PbZrO3 (PZO) (No. 167) | r2SCAN meta-GGA | energy spacing of the two uppermost valence bands: 0.68 eV